{"compound": "WSeTe", "system": "atomically thin sheet, parallel-stacked bilayer with Te in the hollow position", "method": "PBE+D3(BJ)", "remark": "doubtful", "electron affinity [eV]": 4.3}